* diamond cubic Si in Fd-3m, Co on Si's site, charge -1, spin 1, about Cs symmetry, nucleus: Si with 4 Si at 2.35 to 2.36 Å, 5.93 Å from the atom with the most spin, mean of 4 alike: hybrid DFT (HSE06) Voronoi spin population of the atom 0.011 electrons, PAW-sphere s spin population of the atom 0.001 electrons, p contribution to the site's PAW-sphere spin magnetisation 0.004 electrons
* zinc-blende SiGe, native Si interstitial, an ordered alloy, charge +1, spin 1/2, about C1 symmetry, nucleus: Si with 4 Ge at 2.39 to 2.41 Å, 3.29 Å from the atom with the most spin: PBEsol on HSE06 geometries (remark: this charge is never the stable one; sensitive to the k-mesh) Voronoi spin population of the atom 0.012 electrons
* monoclinic HfO2, La on the Hf site, charge 0, spin 1/2, about C1 symmetry, nucleus: La with 7 O at 2.24 to 2.44 Å, part of the defect, 2.36 Å from the atom with the most spin: hybrid DFT (HSE06) Voronoi spin population of the atom 0.024 electrons, PAW-sphere s spin population of the atom 0.003 electrons, p contribution to the site's PAW-sphere spin magnetisation 0.016 electrons, d-projected spin magnetization within the atom's PAW sphere 0.003 electrons, f-orbital spin population in the atom's PAW sphere 0.003 electrons
* β-Si3N4 in P6_3/m, S on the N site, charge -2, spin 1/2, on the N site with 3 Si at a mean 1.74 Å, about C1 symmetry, nucleus: Si with 4 N at 1.71 to 1.75 Å, 3.04 Å from the atom with the most spin: DD-PBE0 on HSE06 geometries (remark: this charge is never the stable one) Voronoi spin population of the atom 0.018 electrons
* α-quartz SiO2, native O interstitial paired with Sn on the Si site, charge +1, spin 1/2, about C1 symmetry, nucleus: Si with 4 O at 1.60 to 1.62 Å, 4.33 Å from the atom with the most spin: r²SCAN on HSE06 geometries Voronoi spin population of the atom 0.000 electrons
* 4H-SiC in P63mc, P on Si's site next to interstitial H, 4H polytype, charge +1, spin 1/2, on the hexagonal site of Si, about C3v symmetry, nucleus: Si with 4 C at 1.86 to 1.93 Å, 2.65 Å from the atom with the most spin, mean of 3 alike: PBEsol on HSE06 geometries (remark: this charge is never the stable one) Voronoi spin population of the atom 0.035 electrons
* monoclinic ZrO2, C on the O site, charge +3, spin 1/2, on the O site with 3 Zr at a mean 2.09 Å, about C1 symmetry, nucleus: C with 2 O at 1.38 to 1.39 Å and 3 Zr at 2.33 to 2.64 Å, part of the defect and with the most spin: r²SCAN on HSE06 geometries Voronoi spin population of the atom 0.511 electrons
* InGaZnO4 in P2/m, native O interstitial paired with Si on the Ga site, Ga and Zn ordered in rows, charge 0, spin 1/2, about C1 symmetry, nucleus: In with 6 O at 2.14 to 2.26 Å, 3.59 Å from the atom with the most spin: PBEsol on HSE06 geometries (remark: this charge is never the stable one) Voronoi spin population of the atom 0.000 electrons